crystal & symmetry & case & theory & remark & result \\
\hline
Mg4IrPtAl2 & P-6m2 & Ca substituting for Mg (next to 3 Al, 3 Ir, 4 Mg and 1 Pt), 1 in 16 & DFT-LDA & - & electronic density of states near the Fermi level (within about 0.4 eV) 0.426 states/eV per atom \\
HfNiP (hafnium nickel phosphide) & P$\bar{6}$m2 & Cu$_{Ni}$, 1 out of 12 & HSE06 hybrid DFT & - & substitutional energy 1.13 eV \\
intermetallic Zr$_3$Rh$_2$PdAl$_3$ & P31m & - & r2SCAN meta-GGA & - & cell parameter a 7.236 angstrom; length of lattice vector c 3.435 angstrom \\
intermetallic WPt$_5$Zn$_4$ & P4/mmm & - & PET-OMat-S (machine-learned potential) & without LO-TO splitting & ω$_{max}$(Γ) 205 cm⁻¹ \\
CdZnS$_2$ (cadmium zinc sulfide) & Pmn2$_1$ & (110) slab, 3.4 Å thick & N12-SX & - & IP 6.37 eV \\
Nb$_5$Ge (niobium germanide) & Cmmm & - & DFT (PBEsol) & - & E$_f$ -0.19 eV per atom \\
(110) intermetallic LaHfRh$_2$ surface & P4/mmm & 9.2 Å thick & r2SCAN meta-GGA & - & electron work function 3.15 eV \\
BeTl2SiTe4 & I-42m & (100) surface, 4.2 Å film & MS0 & - & computed E$_g$^dir 0.671 eV \\
A15 AuTa$_3$ & Pm$\bar{3}$n & Na$_{Au}$, 1 out of 8 & BEEF-vdW & - & substitutional energy 3.62 eV \\
(110) intermetallic FeZn$_2$ surface & Cmcm & 10.2 Å thick & HSE06 hybrid DFT & doubtful & DOS spin polarization near E$_F$ -24.47 % \\
Ca$_4$Sn$_2$N (calcium tin nitride) & - & (001)-cut slab, thickness ≈ 7 Å, indices referred to the ordered cell, Mg substituted for the outermost Ca & r2SCAN meta-GGA & - & electronic density of states near the Fermi level (within about 0.2 eV) 0.302 states/eV per atom \\
intermetallic Ti$_6$PdAu & Pm$\bar{3}$ & Pt$_{Pd}$, 1 out of 4 & r2SCAN meta-GGA & - & cell parameter a 5.061 angstrom; average distance from the dopant site to its 12 nearest neighbors 2.811 angstrom; volumetric strain based on volume per atom -0.139 % \\
Ni2AuIn2 & P4/mbm & - & DFT (PBEsol) & - & bulk modulus K 131 GPa \\
Zn$_2$Cd$_2$SeTe$_3$ & Pm & O$_{i}^{0}$, 32-site supercell, all Δμ = 0 relative to the elemental phases & r2SCAN meta-GGA & - & E$_f$ -0.33 eV \\
(010) Al$_2$Cs$_2$P$_2$S surface & C2/m & 9.9 Å thick & DFT-LDA & - & electron affinity (EA) 2.28 eV \\
(110) intermetallic Sr$_2$MgAg surface & P4/mmm & 11.1 Å thick & DFT (PBEsol) & doubtful & electronic density of states near the Fermi level (within about 0.2 eV) 0.766 states/eV per atom \\
La$_2$NiS (lanthanum nickel sulfide) & Cmcm & V$_{La}^{0}$ (7-fold site), 32-site supercell, all Δμ = 0 relative to the elemental phases & HSE06 hybrid DFT & doubtful: it includes the strain energy of another functional's geometry & E$_f$ 2.92 eV \\
InSbSe2 & R-3m & (11-20) surface, 14.6 Å film & r²SCAN+rVV10+SOC & doubtful: it includes the strain energy of another functional's geometry & E$_{surf}$ 0.47 J m⁻² \\
Ga$_4$YLaCa$_2$Si$_2$Ge$_2$ & C2/m & - & HSE06 hybrid DFT & - & volume per atom 22.3 Å³/atom \\
(001) intermetallic Ti$_2$Ga surface & Cmcm & 6.8 Å thick & HSE06 hybrid DFT & - & electronic density of states near the Fermi level (within about 0.2 eV) 0.934 states/eV per atom \\
(001) intermetallic CoNi$_2$Al$_2$ surface & I4/mmm & 14.4 Å thick & HSE06 hybrid DFT & - & electronic density of states near the Fermi level (within about 0.2 eV) 0.358 states/eV per atom \\
SnPtPd$_3$Zr$_4$GeSi$_2$ & Cm & - & DFT (PBEsol) & - & computed band gap 0.60 eV \\
Al$_7$GaP$_4$As$_4$ & Cm & Pb$_{Al}$ (site 3 of 7), 7.14% Pb substitution & HSE06 hybrid DFT & - & computed widest band gap in the vicinity of the Fermi level 1.115 eV; computed energy gap between occupied and unoccupied states 0.000 eV \\
Ba2Ca2SbBiS & I4mm & (100) surface, 10.4 Å film & DFT (PBEsol) & - & E$_{surf}$ 0.55 J m⁻² \\